Computed values

formula & space group & functional & remark & magnetic moment [μ_B/atom] \\
\hline
ScReMn2Fe6Ge2 & P3m1 & rVV10 & the magnetic order is undecided & 1.30 \\